DFT results

We ran PBEsol+U+SOC on NiZrF$_{6}$ [R$\bar{3}$, rhombohedral] and found that its highest spin magnetic moment among all atomic sites is 1.890 Bohr magnetons and its largest single-atom μ$_{orb}$ (magnitude) is 0.208 Bohr magnetons. We ran HSE06 on CdRuF$_{6}$ [R$\bar{3}$, rhombohedral] and found that its highest spin magnetic moment among all atomic sites is 1.671 Bohr magnetons. We ran r2SCAN on hexagonal InFeO3 [P63/mmc] (at 9 GPa) (remark: not the ground state) and found that its highest spin magnetic moment among all atomic sites is 3.971 Bohr magnetons. We ran r2SCAN+rVV10 on NiSnO$_{3}$ [R$\bar{3}$, rhombohedral] (ε_[11$\bar{2}$0] = -1.5%, uniaxial) and found that its highest spin magnetic moment among all atomic sites is 1.692 Bohr magnetons.